Simulation summary

We ran HSE06 on r2SCAN geometries on an O atom (bonded to 2 Ga and 1 Zn; 2.83 Å from the defect) at an O vacancy holding one H (charge +1; as H on metal; the missing O was bonded to 1 Ga and 2 Zn; nearest metals Ga at 1.8 Å, Zn at 2.0 Å, Zn at 2.5 Å, Zn at 3.5 Å and Zn at 3.7 Å) in amorphous indium gallium zinc oxide with an atomic ratio of In:Ga:Zn = 1:1:2 (remark: such values missed their lab check; a learned potential made the glass) and found that its quadrupole coupling C_Q of ¹⁷O is 5.88 MHz. When an O atom (bonded to 1 In, 1 Ga and 1 Zn; 3.54 Å from the defect) at an O vacancy (charge 0; the missing O was bonded to 3 In and 1 Zn; nearest metals Zn at 1.7 Å, In at 1.8 Å, In at 2.2 Å, In at 2.6 Å and Zn at 3.5 Å) in amorphous indium gallium zinc oxide with an atomic ratio of In:Ga:Zn = 2:1:1 is calculated with HSE06 on r2SCAN geometries (remark: such values missed their lab check; a learned potential made the glass), the quadrupole coupling C_Q of ¹⁷O is 5.64 MHz. When an O atom (bonded to 1 In, 1 Ga and 2 Zn at 1.92 to 2.22 Å) in amorphous indium gallium zinc oxide with an atomic ratio of In:Ga:Zn = 1:3:6 (pristine, quenched model 4) is calculated with r2SCAN (remark: such values missed their lab check; a learned potential made the glass), the quadrupole coupling C_Q of ¹⁷O is -2.46 MHz and the field-gradient asymmetry η is 0.34. We ran LAK on r2SCAN geometries on an O atom (bonded to 4 Zn; 2.94 Å from the defect) at an O vacancy holding one H (charge +1; as H on metal; the missing O was bonded to 4 Zn; nearest metals Zn at 1.8 Å, Zn at 2.0 Å, Zn at 2.5 Å, Zn at 3.0 Å and Ga at 3.0 Å) in amorphous Ga-Zn-O with Ga:Zn = 1:2 (remark: such values missed their lab check; a learned potential made the glass) and found that its quadrupole coupling C_Q of ¹⁷O is 2.20 MHz. We ran LAK on r2SCAN geometries on an O atom (bonded to 1 In and 2 Ga at 1.83 to 2.12 Å) in amorphous indium gallium zinc oxide with an atomic ratio of In:Ga:Zn = 2:2:1 (pristine, quenched model 7) (remark: such values missed their lab check; a learned potential made the glass) and found that its quadrupole coupling C_Q of ¹⁷O is 4.29 MHz. We ran HSE06 on r2SCAN geometries on an O atom (bonded to 4 In; 3.50 Å from the defect) at interstitial H (charge +1; as a hydroxyl; nearest metals In at 2.7 Å, In at 2.7 Å, In at 2.7 Å, In at 2.8 Å and In at 2.9 Å) in amorphous In2O3 (remark: such values missed their lab check; a learned potential made the glass) and found that its quadrupole coupling C_Q of ¹⁷O is 3.90 MHz. We ran HSE06 on r2SCAN geometries on an O atom (bonded to 3 Ga at 1.85 to 1.92 Å) in amorphous indium gallium zinc oxide with an atomic ratio of In:Ga:Zn = 1:2:1 (pristine, quenched model 2) (remark: such values missed their lab check; a learned potential made the glass) and found that its quadrupole coupling C_Q of ¹⁷O is 4.23 MHz. When an O atom (bonded to 4 Zn; 3.19 Å from the defect) at an O vacancy (charge 0; the missing O was bonded to 4 Zn; nearest metals Zn at 1.5 Å, Zn at 1.8 Å, Zn at 1.9 Å, Zn at 2.8 Å and Zn at 3.3 Å) in amorphous indium gallium zinc oxide with an atomic ratio of In:Ga:Zn = 1:1:4 is calculated with r2SCAN (remark: such values missed their lab check; a learned potential made the glass), the quadrupole coupling C_Q of ¹⁷O is 3.71 MHz and the field-gradient asymmetry η is 0.80. We ran r2SCAN on an O atom (bonded to 2 Ga and 1 Zn; 3.61 Å from the defect) at an O vacancy (charge 0; the missing O was bonded to 1 Ga and 2 Zn; nearest metals Ga at 1.6 Å, Zn at 1.7 Å, Zn at 2.1 Å, Zn at 2.9 Å and Ga at 3.0 Å) in a-InGaZnO$_4$ (low density, 5.24 g/cc) (remark: such values missed their lab check; a learned potential made the glass; includes a lasting rearrangement of the glass) and found that its quadrupole coupling C_Q of ¹⁷O is -4.02 MHz and its field-gradient asymmetry η is 0.81. We ran HSE06 on r2SCAN geometries on an O atom (bonded to 2 Ga and 1 Zn; 3.88 Å from the defect) at interstitial H (charge +1; as a hydroxyl; nearest metals Ga at 2.4 Å, Ga at 2.5 Å, Zn at 2.8 Å, Zn at 2.9 Å and Zn at 3.3 Å) in amorphous Ga-Zn-O with Ga:Zn = 2:1 (remark: such values missed their lab check; a learned potential made the glass; includes a lasting rearrangement of the glass) and found that its quadrupole coupling C_Q of ¹⁷O is 5.73 MHz. We ran LAK on r2SCAN geometries on an O atom (bonded to 1 In and 3 Zn; 2.92 Å from the defect) at an O vacancy holding two H (charge +2; as one H on metal and a hydroxyl; the missing O was bonded to 3 In and 1 Zn; nearest metals Zn at 2.1 Å, In at 2.1 Å, In at 2.2 Å, In at 2.7 Å and Zn at 2.8 Å) in amorphous In-Zn-O with In:Zn = 1:3 (remark: such values missed their lab check; a learned potential made the glass) and found that its quadrupole coupling C_Q of ¹⁷O is 2.42 MHz. We ran r2SCAN on an O atom (bonded to 2 In and 2 Zn; 2.70 Å from the defect) at interstitial H (charge -1; as a hydroxyl; nearest metals Ga at 2.4 Å, Zn at 2.4 Å, Zn at 2.6 Å, Zn at 2.7 Å and Zn at 2.9 Å) in amorphous In-Ga-Zn oxide (In:Ga:Zn = 2:1:2) (remark: such values missed their lab check; a learned potential made the glass; metals trap two of the electrons, and in HSE06 such forms are almost never as stable as charge +1; includes a lasting rearrangement of the glass) and found that its quadrupole coupling C_Q of ¹⁷O is 1.93 MHz and its field-gradient asymmetry η is 0.52. We ran HSE06 on r2SCAN geometries on an O atom (bonded to 1 Ga and 2 Zn at 1.80 to 1.91 Å) in amorphous Ga-Zn oxide (Ga:Zn = 1:5) (defect-free, quenched sample 1) (remark: such values missed their lab check; a learned potential made the glass; the sign means little, as η is near 1) and found that its quadrupole coupling C_Q of ¹⁷O is -2.62 MHz. When an O atom (of a hydroxyl; neighbours Zn at 1.95 Å (which has 3 O), Zn at 1.98 Å (4 O), Zn at 2.26 Å (5 O); H at 0.975 Å; 0.98 Å from the defect) at an O vacancy holding two H (charge +2; as one H on metal and a hydroxyl; the missing O was bonded to 2 Ga and 1 Zn; nearest metals Ga at 1.7 Å, Ga at 2.1 Å, Zn at 2.2 Å, Zn at 3.3 Å and Zn at 3.5 Å) in amorphous Ga-Zn-O with Ga:Zn = 1:1 is calculated with HSE06 on r2SCAN geometries (remark: such values missed their lab check; a learned potential made the glass), the quadrupole coupling C_Q of ¹⁷O is -5.98 MHz and the field-gradient asymmetry η is 0.71. When an O atom (bonded to 3 Ga; 2.89 Å from the defect) at interstitial H (charge +1; as a hydroxyl; nearest metals Ga at 2.4 Å, Ga at 2.7 Å, In at 2.7 Å, Zn at 2.8 Å and Ga at 2.9 Å) in amorphous indium gallium zinc oxide with an atomic ratio of In:Ga:Zn = 2:3:1 is calculated with LAK on r2SCAN geometries (remark: such values missed their lab check; a learned potential made the glass), the quadrupole coupling C_Q of ¹⁷O is 4.49 MHz. When an O atom (bonded to 1 In and 3 Zn at 1.92 to 2.25 Å) in amorphous In-Ga-Zn oxide (In:Ga:Zn = 5:1:3) (defect-free, quenched sample 3) is calculated with r2SCAN (remark: such values missed their lab check; a learned potential made the glass), the quadrupole coupling C_Q of ¹⁷O is 2.99 MHz and the field-gradient asymmetry η is 0.86. When an O atom (bonded to 3 In and 1 Ga; 3.12 Å from the defect) at interstitial H (charge +1; as a hydroxyl; nearest metals In at 2.6 Å, In at 2.6 Å, In at 2.8 Å, In at 2.9 Å and In at 3.1 Å) in amorphous indium gallium zinc oxide with an atomic ratio of In:Ga:Zn = 3:1:1 is calculated with LAK on r2SCAN geometries (remark: such values missed their lab check; a learned potential made the glass), the quadrupole coupling C_Q of ¹⁷O is -2.90 MHz. We ran r2SCAN on an O atom (bonded to 4 Ga; 3.84 Å from the defect) at interstitial H (charge +1; as a hydroxyl; nearest metals Ga at 2.2 Å, Ga at 2.3 Å, Ga at 2.6 Å, Ga at 2.9 Å and Ga at 2.9 Å) in amorphous Ga2O3 (remark: such values missed their lab check; a learned potential made the glass; includes a lasting rearrangement of the glass) and found that its quadrupole coupling C_Q of ¹⁷O is -3.05 MHz and its field-gradient asymmetry η is 0.29. We ran r2SCAN with semicore states on an O atom (bonded to 3 In at 2.05 to 2.14 Å) in amorphous In-Ga-O with In:Ga = 3:1 (pristine, quenched model 2) (remark: such values missed their lab check; a learned potential made the glass) and found that its quadrupole coupling C_Q of ¹⁷O is 4.89 MHz. When an O atom (bonded to 1 In, 1 Ga and 2 Zn; 2.93 Å from the defect) at interstitial H (charge -1; as a hydroxyl; nearest metals Zn at 2.4 Å, In at 2.7 Å, Ga at 2.7 Å, Zn at 2.7 Å and In at 2.8 Å) in amorphous In-Ga-Zn oxide (In:Ga:Zn = 1:3:2) is calculated with LAK on r2SCAN geometries (remark: such values missed their lab check; a learned potential made the glass; metals trap two of the electrons, and in HSE06 such forms are almost never as stable as charge +1; includes a lasting rearrangement of the glass), the quadrupole coupling C_Q of ¹⁷O is 2.78 MHz. When an O atom (bonded to 2 Ga and 1 Zn; 2.79 Å from the defect) at interstitial H (charge +1; as a hydroxyl; nearest metals Ga at 2.5 Å, Zn at 2.6 Å, Ga at 2.8 Å, Ga at 3.4 Å and Zn at 3.5 Å) in amorphous Ga-Zn oxide (Ga:Zn = 5:1) is calculated with r2SCAN (remark: such values missed their lab check; a learned potential made the glass; includes a lasting rearrangement of the glass), the quadrupole coupling C_Q of ¹⁷O is 5.98 MHz and the field-gradient asymmetry η is 0.71. We ran LAK on r2SCAN geometries on an O atom (bonded to 3 In and 1 Zn; 3.37 Å from the defect) at an O vacancy holding one H (charge +1; as H on metal; the missing O was bonded to 4 In; nearest metals In at 2.1 Å, In at 2.2 Å, In at 2.8 Å, Zn at 3.2 Å and In at 3.2 Å) in amorphous In-Zn-O with In:Zn = 1:1 (remark: such values missed their lab check; a learned potential made the glass; includes a lasting rearrangement of the glass) and found that its quadrupole coupling C_Q of ¹⁷O is -2.36 MHz. We ran HSE06 on r2SCAN geometries on an O atom (bonded to 3 In; to 4 In without the defect; 2.96 Å from the defect) at an O vacancy holding one H (charge +1; as H on metal; the missing O was bonded to 3 In; nearest metals In at 2.0 Å, In at 2.5 Å, Zn at 2.8 Å, In at 2.9 Å and In at 3.3 Å) in amorphous In-Ga-Zn oxide (In:Ga:Zn = 4:2:3) (remark: such values missed their lab check; a learned potential made the glass) and found that its quadrupole coupling C_Q of ¹⁷O is -3.28 MHz. We ran HSE06 on r2SCAN geometries on an O atom (bonded to 2 In and 1 Ga; 2.50 Å from the defect) at an O vacancy (charge +2; the missing O was bonded to 2 In, 1 Ga and 1 Zn; nearest metals In at 2.1 Å, In at 2.3 Å, Ga at 2.4 Å, Zn at 2.9 Å and Ga at 3.3 Å) in amorphous indium gallium zinc oxide with an atomic ratio of In:Ga:Zn = 3:1:2 (remark: such values missed their lab check; a learned potential made the glass; includes a lasting rearrangement of the glass) and found that its quadrupole coupling C_Q of ¹⁷O is 5.39 MHz. When an O atom (bonded to 1 In and 2 Ga; 3.63 Å from the defect) at interstitial H (charge -1; as a hydroxyl; nearest metals In at 2.7 Å, In at 2.7 Å, Ga at 2.9 Å, In at 3.0 Å and In at 3.0 Å) in amorphous In-Ga-O with In:Ga = 1:1 is calculated with HSE06 on r2SCAN geometries (remark: such values missed their lab check; a learned potential made the glass; metals trap two of the electrons, and in HSE06 such forms are almost never as stable as charge +1), the quadrupole coupling C_Q of ¹⁷O is 6.03 MHz. We ran r2SCAN on an O atom (bonded to 3 In and 1 Ga; 3.23 Å from the defect) at an O vacancy holding one H (charge +1; as H on metal; the missing O was bonded to 3 In and 1 Zn; nearest metals In at 2.0 Å, In at 2.2 Å, Zn at 2.3 Å, In at 2.4 Å and Zn at 3.2 Å) in amorphous indium gallium zinc oxide with an atomic ratio of In:Ga:Zn = 4:1:1 (remark: such values missed their lab check; a learned potential made the glass) and found that its quadrupole coupling C_Q of ¹⁷O is 2.07 MHz and its field-gradient asymmetry η is 0.45. We ran LAK on r2SCAN geometries on an O atom (bonded to 1 In and 3 Zn; 2.88 Å from the defect) at an O vacancy (charge +2; the missing O was bonded to 2 In and 1 Zn; nearest metals Zn at 2.1 Å, In at 2.2 Å, In at 2.3 Å, In at 3.3 Å and Zn at 3.5 Å) in amorphous indium gallium zinc oxide with an atomic ratio of In:Ga:Zn = 2:1:3 (remark: such values missed their lab check; a learned potential made the glass; the sign means little, as η is near 1) and found that its quadrupole coupling C_Q of ¹⁷O is 2.36 MHz. We ran r2SCAN on an O atom (bonded to 1 In and 2 Ga; 2.30 Å from the defect) at an O vacancy holding two H (charge +2; as one H on metal and a hydroxyl; the missing O was bonded to 3 Ga; nearest metals Ga at 2.0 Å, Ga at 2.2 Å, Ga at 2.6 Å, Ga at 3.2 Å and Ga at 3.4 Å) in amorphous In-Ga-O with In:Ga = 1:5 (remark: such values missed their lab check; a learned potential made the glass) and found that its quadrupole coupling C_Q of ¹⁷O is 6.14 MHz and its field-gradient asymmetry η is 0.59. We ran r2SCAN on an O atom (bonded to 3 In; 2.89 Å from the defect) at an O vacancy holding two H (charge 0; as two H on metals; the missing O was bonded to 2 In, 1 Ga and 1 Zn; nearest metals Ga at 2.2 Å, Zn at 2.2 Å, In at 2.2 Å, In at 2.3 Å and In at 3.6 Å) in amorphous indium gallium zinc oxide with an atomic ratio of In:Ga:Zn = 10:1:1 (remark: such values missed their lab check; a learned potential made the glass) and found that its quadrupole coupling C_Q of ¹⁷O is 3.35 MHz and its field-gradient asymmetry η is 0.46. When an O atom (of a hydroxyl; neighbours In at 2.14 Å (which has 6 O), In at 2.24 Å (6 O), In at 2.31 Å (5 O); H at 0.971 Å; 0.97 Å from the defect) at interstitial H (charge -1; as a hydroxyl; nearest metals In at 2.4 Å, In at 2.7 Å, In at 2.7 Å, In at 2.8 Å and In at 3.0 Å) in amorphous In-Ga-O with In:Ga = 1:2 is calculated with HSE06 on r2SCAN geometries (remark: such values missed their lab check; a learned potential made the glass; it may ionize in a larger cell; metals trap two of the electrons, and in HSE06 such forms are almost never as stable as charge +1; includes a lasting rearrangement of the glass), the quadrupole coupling C_Q of ¹⁷O is -5.67 MHz and the field-gradient asymmetry η is 0.84.